First-principles data

Crystal & Space group & Case & Functional & Remark & d(Ni–Ni) (most elongated Ni–Ni bond, tensile strain ε = 45%) [Å] \\
\hline
NiAl & Pm-3m & in tension along [210], other stresses relaxed & r2SCAN & past the first instability in r2SCAN & 4.111 \\